Computed values

LDA gives Y4Cu3AgSn2 [Cm, no. 8] (remark: doubtful: it includes the strain energy of another functional's geometry) a mixing energy relative to Y2Cu2Sn and Y2Ag2Sn in the Cmmm structure of 7.822 meV/atom.
HISS gives Y4CuAg3Sn2 [Cm, no. 8] (remark: doubtful: the cell and its end members may not have kept one structure) a mixing energy relative to Y2Cu2Sn and Y2Ag2Sn in the Cmmm structure of 8.068 meV/atom.